{"formula": "orthorhombic InOI (indium oxyiodide)", "sg": "Pmmn, #59", "xc": "r2SCAN+rVV10", "magnetization M [μB per atom]": 0.00}
{"formula": "Na2PtTe2", "sg": "Immm", "xc": "r2SCAN+rVV10", "ε(0)": 16.8}
{"formula": "tetragonal TlGaSe₂ (thallium gallium diselenide)", "sg": "I4/mcm, #140", "xc": "HSE06+D3", "calculated Eg [eV]": 0.79, "lab value": "TlGaSe2 (C2/c): band gap = 1.93 eV (indirect)"}
{"formula": "rhombohedral LiPd₂B", "sg": "R3m, #160", "xc": "r2SCAN", "atomic volume [A^3/atom]": 13.1}
{"formula": "Ca2PtZnGe2", "sg": "P-6m2", "xc": "r2SCAN+rVV10", "remark": "the magnetic order is undecided", "magnetization M [μB per atom]": 0.05}
{"formula": "monoclinic BiPdNbO₅", "sg": "Pm, #6", "xc": "r2SCAN+rVV10", "minimum directional electron effective mass [m0]": 0.23, "heaviest principal electron mass [m0]": 11.44, "DOS effective mass of electrons mde [m0]": 1.86, "vertical energy gap from the conduction band edge to the next band up [eV]": 1.56, "smallest vertical gap to the next band up among states near the conduction band edge [eV]": 0.68, "lowest hole effective mass in any crystal direction [m0]": 0.68}
{"formula": "cubic PaGe", "sg": "Fm-3m, #225", "xc": "PBEsol", "phonon-limited resistivity along the most conductive direction at 300 K [μΩ-cm]": 14.67, "ratio of the largest to the smallest principal resistivity": 1.00, "phonon-limited electrical resistivity at 77 K from the Ziman formula [μΩ-cm]": 2.57, "phonon-limited (1/ρ)(dρ/dT) at T = 300 K [% per K]": 0.35, "τ_Drude(300 K) [fs]": 29.6, "DFT-PBEsol intraband plasma frequency [eV]": 3.36}
{"formula": "cubic YOs₄Sb₁₂", "sg": "Im-3, #204", "xc": "r2SCAN", "formation enthalpy [eV per atom]": -0.17}